Calculated properties

orthorhombic LiSc2NbN4 (Fmm2), Y substitutional on Sc, substitution level 1/8 by B3PW91 => calculated widest gap in the density of states around EF 2.111 eV, calculated HOMO-LUMO energy gap ΔEHL 2.111 eV
double perovskite Ba2YSbO6, Hf substitutional on Y, substitution level 1/4 by PET-OMat-S+D3(BJ) (machine-learned potential) => substitutional energy -0.06 eV
tetragonal YZr2N3 (I4/mmm), (001) surface plane, 20.9 Å thick layer by LDA (remark: doubtful: it includes the strain energy of another functional's geometry) => E_surf 1.91 J/m²
trigonal Cu8In3Sn (P3m1), neutral antisite In on the Cu sublattice (site 1 of 4), supercell size: 36 atoms by r2SCAN+D3(BJ)-ATM => D(E) averaged from about 0.4 eV below to about 0.4 eV above EF 0.248 states/eV per atom
tetragonal MgLaSb2 (P4/nmm), neutral Mg vacancy, pure-element reservoirs, 32-atom supercell by PET-OMat-S (machine-learned potential) => energy of formation -0.29 eV
orthorhombic BaSrCdAs2 (Cmc2_1), (010) surface plane, 8.7 Å thick layer by HSE06 => calculated E_gap 1.20 eV
trigonal Y2RhZn6 (P-3m1) by r2SCAN => enthalpy of formation -0.44 eV/atom
tetragonal Cu2ZnAlSe4 (I-42m) by r2SCAN+SOC => D(E) averaged from about 0.4 eV below to about 0.4 eV above EF 0.501 states/eV per atom
tetragonal USbS (P4/nmm), Ti substitutional on U, substitution level 1/8 by PBEsol => D(E) averaged from about 0.4 eV below to about 0.4 eV above EF 1.691 states/eV per atom, near-EF spin polarization 72.76 %, net spin magnetisation per cell 17.4 μ_B, maximum spin magnetic moment on a single atom 2.025 μ_B
ZrCuGeAs (P4/nmm), (100) surface, 7.4 Å film by HSE06 => D(E) averaged from about 0.2 eV below to about 0.2 eV above EF 0.387 states/eV per atom
monoclinic PtNb2Se6 (C2/m), neutral O at an interstitial site, pure-element reservoirs, 27-atom supercell by HSE06+D3(BJ) (remark: doubtful: it includes the strain energy of another functional's geometry) => energy of formation -0.36 eV
wolframite-type GaTaO4, (010) surface plane, 11.2 Å thick layer by r2SCAN => E_surf 1.48 J/m²
GaAl2P2As (Cm), neutral As vacancy, 36-atom cell, from the pure elements by revTPSS (remark: doubtful: it includes the strain energy of another functional's geometry) => energy of formation 3.81 eV
Bi4SeS2 (R-3m) by rMGGAC => D(E) averaged from about 0.4 eV below to about 0.4 eV above EF 0.158 states/eV per atom
tetragonal TaMo3 (P4/nmm), (001) surface plane, 12.7 Å thick layer by PBEsol => E_surf 4.08 J/m²
monoclinic GaAlP2 (P2_1/m), (001) surface plane, 19.3 Å thick layer by HSE06 => ionization potential (IP) 5.17 eV